Computed values

With B2GP-PLYP-D3(BJ)//ωB97X-D3(BJ), we obtain for the gas-phase reaction e + ScCl₂(NiPr₂) → ScCl(NiPr₂)⁺ + Cl + 2e with rearrangement of the fragment ion (remark: not checked against measurements) a thermodynamic threshold (T = 0 K) of 11.00 eV. Calculations on IrCl₃ adsorbed on silicon-terminated IrSi(011) (lattice axes b < a < c) with a precoverage of 19.1 Ir per nm² (1.57 nm² cell) with rev-vdW-DF2 (remark: the surface itself rearranges; an adsorbed state may be short-lived; it may split as it lands) yield a net Bader charge of the adsorbate of -0.70 e, an adsorption-induced work function shift Δφ of 0.01 eV and a maximum harmonic vibrational wavenumber of the adsorbate of 273 cm-1.